{"compound": "ZrNbAlC", "space_group": "P6₃mc", "system": "Ge_Al defect, 1 in every 8 substituted", "method": "r2SCAN+SOC", "energy of substitution [eV]": -0.3}
{"compound": "ZrNiCuAl", "space_group": "P-3m1", "system": "Cd_Al defect (next to 6 Ni), 1 in every 8 substituted", "method": "PBEsol+DMFT", "largest paramagnetic-state d-shell local moment at long times [Bohr magnetons]": 0.068, "largest instantaneous d-shell moment m_inst [Bohr magnetons]": 1.024}
{"compound": "Y₂Fe₂In", "space_group": "P2/m", "method": "PET-OMat-S (machine-learned potential)", "Hill-averaged shear modulus GH [GPa]": 36.52, "Hill-averaged Young's modulus [GPa]": 94.50, "VRH Poisson's ratio": 0.294, "polycrystalline longitudinal sound velocity [km/s]": 4.420, "shear sound speed (polycrystalline) [km/s]": 2.389, "θD^el [K]": 287.8}
{"compound": "Pd₉NiIn₂", "space_group": "P4/mmm", "system": "Ag_Pd defect (site 3 of 4), 1 in every 18 substituted", "method": "TM", "N(E) within ~0.4 eV of EF [states/eV per atom]": 0.882}
{"compound": "IrP₂", "space_group": "P2₁/c", "method": "TPSS", "remark": "doubtful: it includes the strain energy of another functional's geometry", "ΔEf [eV atom⁻¹]": -0.7}
{"compound": "Ca₂Rh(101) slab", "space_group": "I4/mcm", "system": "thickness t = 11.5 Å", "method": "TM", "N(E) within ~0.2 eV of EF [states/eV per atom]": 0.637}
{"compound": "NaLi₂BiBr₆", "space_group": "R3", "system": "V_Br× defect (site 2 of 2), periodic cell with 40 atoms", "method": "r2SCAN", "total spin moment per cell [Bohr magnetons]": 1, "largest single-site spin moment (m_max) [Bohr magnetons]": 0.425}
{"compound": "Ba2TaNbO6", "space_group": "Fm-3m", "system": "In substituting for Ta, 1 in 4", "method": "SCAN+rVV10", "remark": "doubtful: it includes the strain energy of another functional's geometry", "energy of substitution [eV]": 2.8}
{"compound": "Ca₃Pt₆B₂Si", "space_group": "C2/m", "system": "Bᵢ× defect, periodic cell with 36 atoms", "method": "HSE06", "N(E) within ~0.4 eV of EF [states/eV per atom]": 0.263}
{"compound": "Ir₅ZnAl₄(101) slab", "space_group": "P4/mmm", "system": "thickness t = 11.7 Å", "method": "r2SCAN+D3(BJ)", "theoretical Eg [eV]": 0.0}
{"compound": "Ti₅GeSi₂", "space_group": "Ama2", "system": "Siᵢ× defect, periodic cell with 32 atoms", "method": "r2SCAN", "max. displacement of host atoms [Å]": 0.148}
{"compound": "Sr₂TiPtO₆(100) slab", "space_group": "I4/m", "system": "thickness t = 11.0 Å", "method": "HISS", "IP [eV]": 7.2}
{"compound": "Hf3Ti2Ge3", "space_group": "P63/mcm", "system": "Si substituting for Ge, 1 in 12", "method": "r2SCAN", "energy of substitution [eV]": -0.2}
{"compound": "Al3GaC3", "space_group": "Pm", "method": "r2SCAN0", "remark": "doubtful: it includes the strain energy of another functional's geometry", "excess enthalpy over a mechanical mixture of R-3m Al₄C₃ and R-3m Ga₄C₃ [meV atom⁻¹]": 4.679}
{"compound": "Nb₂MoGa₂", "space_group": "P4/mbm", "method": "SevenNet-0 (machine-learned potential)", "ΔEf [eV atom⁻¹]": -0.3}
{"compound": "CoPdAs₆", "space_group": "C2/m", "system": "V_Pd× defect, periodic cell with 32 atoms", "method": "HSE06", "N(E) within ~0.4 eV of EF [states/eV per atom]": 0.215}
{"compound": "zinc-blende HgSe", "space_group": "F-43m", "system": "Hf substituting for Hg, 1 in 16", "method": "HSE06", "theoretical HOMO-LUMO gap [eV]": 0.000}
{"compound": "TiVO₄", "space_group": "Pmma", "method": "PBEsol+DMFT", "largest paramagnetic-state d-shell local moment at long times [Bohr magnetons]": 0.934, "largest instantaneous d-shell moment m_inst [Bohr magnetons]": 1.552, "m*/m_band": 4.935}
{"compound": "Sr₃RhN₃(0001) slab", "space_group": "P6₃/m", "system": "thickness t = 13.1 Å", "method": "HISS", "remark": "doubtful", "theoretical Eg [eV]": 0.4}
{"compound": "CuBi", "system": "In_Bi defect (11-fold site) in a sheet, 1 in every 16 substituted", "method": "PBEsol", "energy of substitution [eV]": 0.1}
{"compound": "La3PtCu", "space_group": "C2/m", "system": "(010) surface, 8.1 Å film", "method": "r2SCAN+D3(BJ)-ATM", "N(E) within ~0.2 eV of EF [states/eV per atom]": 0.942}
{"compound": "Zr4PdAu", "space_group": "P4/mmm", "system": "neutral Au-on-Zr antisite (14-fold site), 24-atom cell, from the pure elements", "method": "HSE06", "remark": "doubtful: it includes the strain energy of another functional's geometry", "ΔEf [eV]": 0.7}
{"compound": "SnS", "space_group": "Cmc21", "system": "sheet, 5 layers", "method": "HISS", "IP [eV]": 5.1, "lab value": "SnS (Pnma): ionisation energy 4.71 eV (single crystal, 300 K, XPS)"}
{"compound": "Pt₆Pd₂B", "space_group": "Fm-3m", "method": "r2SCAN", "lattice constant a [Å]": 8.066}
{"compound": "ZrSn₃S₇Se", "space_group": "Pm", "system": "V_S× defect (site 6 of 7), 36-site supercell, all Δμ = 0 relative to the elemental phases", "method": "HSE06+D3(BJ)", "remark": "doubtful: it includes the strain energy of another functional's geometry", "ΔEf [eV]": 2.1}
{"compound": "CaAl₂S₂Se₂", "space_group": "Cccm", "method": "r2SCAN", "theoretical maximum gap around the Fermi energy [eV]": 3.772, "theoretical HOMO-LUMO gap [eV]": 3.772}
{"compound": "SrLaAgSTe2", "space_group": "Cmcm", "method": "mBEEF", "theoretical maximum gap around the Fermi energy [eV]": 1.459, "theoretical HOMO-LUMO gap [eV]": 1.459}
{"compound": "ordered In₀.₅Ga₁.₅NSb", "space_group": "Cm", "method": "PBEsol", "ΔEf [eV atom⁻¹]": 0.0}
{"compound": "ZrTi6Sb6", "space_group": "P6/mmm", "system": "Hf substituting for Ti, 1 in 12", "method": "PBEsol", "N(E) within ~0.4 eV of EF [states/eV per atom]": 0.601}
{"compound": "SrCa₂Al(110) slab", "space_group": "P4/mmm", "system": "thickness t = 5.3 Å", "method": "r2SCAN", "vacuum work function [eV]": 2.7}
{"compound": "Cs2Cu2Cd2Se3S", "space_group": "Cm", "method": "PET-OMAD-S (machine-learned potential)", "remark": "doubtful: the cell and its end members may not have kept one structure", "excess enthalpy over a mechanical mixture of Cmme CsCuCdSe₂ and Cmme CsCuCdS₂ [meV atom⁻¹]": 1.498}
{"compound": "ordered Hf₀.₅Ti₀.₅Te₂", "space_group": "P2/m", "system": "Lu_Hf defect, 1 in every 4 substituted", "method": "rVV10", "N(E) within ~0.4 eV of EF [states/eV per atom]": 0.398}